Compound; Case; Method; Calculated gap of the thin slab with its surface states (before the step) [eV]; Highest occupied level of the slab (before the step, relative to vacuum) [eV]; Lowest unoccupied level of the slab (before the step, relative to vacuum) [eV]; Calculated gap of the thin slab with its surface states (at the transition state) [eV]; Calculated gap of the thin slab with its surface states (after the step, with any gaseous product gone) [eV]; Highest occupied level of the slab (after the step, with any gaseous product gone, relative to vacuum) [eV]
(101) surface of α-cristobalite SiO₂ with 4.9 Q³ silanols per nm²; reaction O-H* + SiH2(NHtBu)2 → O-SiH(NHtBu)2* + H2 (first ligand exchange), periodic cell with a 1.63 nm² cross section; HSE06-D3(BJ)//r²SCAN+rVV10; 7.75; -9.20; -1.44; 5.62; 5.56; -6.57